First-principles data

DFT-PBEsol gives CaCo2As2 (space group No. 164) a formation energy of -0.55 eV per atom. DFT (LDA) predicts that Nd2CuO4-type La2PdO4 (remark: doubtful: it includes the strain energy of another functional's geometry) has a formation energy of -2.88 eV per atom. MS0 predicts that CdHg3STe3 (space group R3m) has a formation energy of -0.27 eV per atom. DFT-PBEsol gives MgZn5S6 (space group No. 156) a formation energy of -0.92 eV per atom. rSCAN predicts that B4N2AsP (space group No. 6) has a formation energy of -0.19 eV per atom. SevenNet-0 (machine-learned potential) gives TaW3 (space group No. 129) a formation energy of -0.16 eV per atom. DFT-HSE06 predicts that HgZnSeS (space group Cc) has a formation energy of -0.59 eV per atom. DFT (LDA) predicts that Cd4Hg2STe5 (space group P3m1) (remark: doubtful: it includes the strain energy of another functional's geometry) has a formation energy of -0.28 eV per atom.